Calculated properties

a-SiO2 (4.1 Si-CH3/nm²), surface Si atom (bonded to 4 O; 2.1 Å below the surface's top heavy atom; one of 2 alike) by PBEsol ΔSCF on r2SCAN+rVV10 geometries (remark: its lab check passed, but had no case like this; one small patch, and a learned potential made the glass) -> vacuum-referenced Si 2p3/2 core-level binding energy calibrated against one experimental peak 107.85 eV, Si 2p3/2 core-level shift with respect to the substrate line 0.01 eV
bare Si(100), with buckled dimers (p(2×2)), surface Si atom (bonded to 3 Si, and to I of the adsorbate; 0.4 Å below the adsorbate-free surface's top heavy atom; one of 2 alike) beside intact adsorbed HfI4, coverage 0.85 per nm² by r2SCAN ΔSCF on r2SCAN+rVV10 geometries (remark: its lab check passed, but had no case like this) -> Si 2p3/2 XPS binding energy referred to the vacuum level of the surface before adsorption and calibrated to a single measured peak 105.01 eV, Si 2p3/2 core-level shift with respect to the substrate line 0.77 eV, initial-state contribution to the Si 2p3/2 core-level shift relative to the substrate peak 0.78 eV, final-state term of ΔEB(Si 2p3/2) relative to the substrate peak -0.01 eV
bare NiSi(010), in the setting Pnma, whose b is the shortest axis, surface Si atom (bonded to 4 Ni and Si, and to F of the adsorbate; level with the adsorbate-free surface's top heavy atom) beside intact adsorbed WF6, coverage 0.89 per nm² by RPBE ΔSCF on r2SCAN+rVV10 geometries (remark: its lab check passed, but had no case like this; the thin slab distorts; the surface is metastable, as it has a lower form; partly dissociated, with a bond stretched by over 18%; at best metastable, as a reacted form is lower) -> Si 2p3/2 core-level binding energy relative to EF (calibrated against one experimental peak) 100.22 eV, Si 2p3/2 core-level shift with respect to the substrate line 0.55 eV
pristine ruthenium (0001) substrate, Si atom (in C3H9Si; bonded to 3 C, and to 3 Ru of the surface) of reacted SiHMe3 (split into C3H9Si (on Ru) and H (on Ru)), coverage 0.99 per nm² by r2SCAN ΔSCF on r2SCAN+rVV10 geometries (remark: its lab check passed, but had no case like this; other products may be lower) -> Si 2p3/2 core-level binding energy relative to EF (calibrated against one experimental peak) 99.63 eV
a-Si3N4 surface at coverages of 4.3 nm⁻² for NH2 and 4.3 nm⁻² for NH, surface Si atom (bonded to 4 N, and to O of the adsorbate; 1.7 Å below the adsorbate-free surface's top heavy atom) beside intact adsorbed O3, coverage 0.86 per nm² by PBEsol ΔSCF on r2SCAN+rVV10 geometries (remark: its lab check passed, but had no case like this; one small patch, and a learned potential made the glass; the surface is metastable, as it has a lower form; at best metastable, as a reacted form is lower) -> Si 2p3/2 XPS binding energy referred to the vacuum level of the surface before adsorption and calibrated to a single measured peak 105.46 eV, Si 2p3/2 core-level shift with respect to the substrate line 0.35 eV
C-type (bixbyite) In2O3(111) without adsorbates, Si atom (in C3H9Si; bonded to 3 C, and to O of the surface) of reacted SiMe3Cl (split into C3H9Si (on O) and Cl (on In)), coverage 0.56 per nm² by PBEsol ΔSCF on r2SCAN+rVV10 geometries (remark: its lab check passed, but had no case like this; other products may be lower) -> Si 2p3/2 XPS binding energy referred to the vacuum level of the surface before adsorption and calibrated to a single measured peak 105.47 eV
Si0.5Ge0.5(100)-(2×1) slab whose dimer atoms each carry one H, surface Si atom (bonded to H, Si and Ge, and to C of the adsorbate; level with the adsorbate-free surface's top heavy atom) beside reacted hexafluorobutadiene (inserted into a surface Ge-Si bond), coverage 0.82 per nm² by PBEsol ΔSCF on r2SCAN+rVV10 geometries (remark: its lab check passed, but had no case like this; one random arrangement of the alloy; other products may be lower) -> Si 2p3/2 XPS binding energy referred to the vacuum level of the surface before adsorption and calibrated to a single measured peak 104.54 eV, Si 2p3/2 core-level shift with respect to the substrate line 0.46 eV
hydroxylated monoclinic HfO2(-111), with 2.3 terminal OH and 2.3 bridging OH per nm², Si atom (bonded to O and 3 C) of intact adsorbed SiMe3(OMe), coverage 0.76 per nm² by HSE06 ΔSCF on r2SCAN+rVV10 geometries (remark: its lab check passed, but had no case like this; at best metastable, as a reacted form is lower) -> Si 2p3/2 XPS binding energy referred to the vacuum level of the surface before adsorption and calibrated to a single measured peak 106.60 eV
pristine iridium (111) substrate, Si atom (in C3H9Si; bonded to 3 C, and to Ir of the surface) of reacted SiMe3Cl (split into C3H9Si (on Ir) and Cl (on Ir)), coverage 0.98 per nm² by r2SCAN ΔSCF on r2SCAN+rVV10 geometries (remark: its lab check passed, but had no case like this; other products may be lower) -> Si 2p3/2 core-level binding energy relative to EF (calibrated against one experimental peak) 98.84 eV
bare CoSi2(111), ending in a Si-Co-Si trilayer, surface Si atom (bonded to 3 Co and Si, and to N of the adsorbate; 0.1 Å above the adsorbate-free surface's top heavy atom) beside reacted SiH2(NHtBu)2 (split into C8H21N2Si (on Co and Si) and H (on Co and Si)), coverage 0.91 per nm² by r2SCAN ΔSCF on r2SCAN+rVV10 geometries (remark: its lab check passed, but had no case like this; other products may be lower) -> Si 2p3/2 core-level binding energy relative to EF (calibrated against one experimental peak) 99.52 eV, Si 2p3/2 core-level shift with respect to the substrate line 0.13 eV, initial-state contribution to the Si 2p3/2 core-level shift relative to the substrate peak 0.17 eV, final-state term of ΔEB(Si 2p3/2) relative to the substrate peak -0.04 eV
pristine cobalt (0001) substrate, Si atom (in C6H15NSi; bonded to H and N, and to 3 Co of the surface) of reacted SiH3(NiPr2) (split into C6H15NSi (on Co) and 2 × H (on Co)), coverage 1.19 per nm² by r2SCAN ΔSCF on r2SCAN+rVV10 geometries (remark: its lab check passed, but had no case like this; other products may be lower) -> Si 2p3/2 core-level binding energy relative to EF (calibrated against one experimental peak) 99.71 eV
amorphous InGaZnO4 bearing 6.9 OH groups per square nanometer, Si atom (in Cl5Si2; bonded to 3 Cl and Si) of reacted Si2Cl6 (split into Cl5Si2 (on O) and Cl (on Ga)), coverage 0.86 per nm² by r2SCAN ΔSCF on r2SCAN+rVV10 geometries (remark: its lab check passed, but had no case like this; one small patch, and a learned potential made the glass; the surface is metastable, as it has a lower form; other products may be lower) -> Si 2p3/2 XPS binding energy referred to the vacuum level of the surface before adsorption and calibrated to a single measured peak 107.83 eV
gaseous hydroxytrimethylsilane (SiMe3(OH)), Si atom (bonded to O and 3 C), isolated molecule by r2SCAN ΔSCF on r2SCAN+rVV10 geometries -> vacuum-referenced Si 2p3/2 core-level binding energy calibrated against one experimental peak 106.47 eV, shift in Si 2p3/2 core ionisation energy relative to silicon attached to 4 H in SiH4 gas -0.63 eV, initial-state term of ΔEB(Si 2p3/2) relative to Si attached to 4 H in SiH4 gas -0.29 eV, final-state effect on the Si 2p3/2 core-electron binding energy shift from Si bonded to 4 H in gaseous SiH4 -0.34 eV
amorphous Al2O3 bearing 7.2 OH groups per square nanometer, Si atom (in C3H9Si; bonded to 3 C, and to O of the surface) of the adsorbed product of the step O-H* + SiMe3(NMe2) → O-SiMe3* + HNMe2, coverage 0.90 per nm² by PBEsol ΔSCF on r2SCAN+rVV10 geometries (remark: its lab check passed, but had no case like this; one small patch, and a learned potential made the glass; the surface is metastable, as it has a lower form; the product may have lower forms) -> Si 2p3/2 XPS binding energy referred to the vacuum level of the surface before adsorption and calibrated to a single measured peak 105.15 eV
clean C54-TiSi2(001), surface Si atom (bonded to 2 Si and 4 Ti, and to Zr of the adsorbate; 0.1 Å below the adsorbate-free surface's top heavy atom; one of 2 alike) beside intact adsorbed ZrCl4, coverage 0.64 per nm² by RPBE ΔSCF on r2SCAN+rVV10 geometries (remark: its lab check passed, but had no case like this; the thin slab distorts; the surface is metastable, as it has a lower form; partly dissociated, with a bond stretched by over 18%) -> Si 2p3/2 core-level binding energy relative to EF (calibrated against one experimental peak) 99.00 eV, Si 2p3/2 core-level shift with respect to the substrate line -0.08 eV
pristine molybdenum (110) substrate, Si atom (in SiH2; bonded to 2 H, and to 4 Mo of the surface) of the adsorbed product of the step SiH2Cl* → SiH2* + Cl* (earlier: SiH2Cl2 dissociates at its bond to Cl), coverage 0.89 per nm² by RPBE ΔSCF on r2SCAN+rVV10 geometries (remark: its lab check passed, but had no case like this; the product may have lower forms) -> Si 2p3/2 core-level binding energy relative to EF (calibrated against one experimental peak) 99.20 eV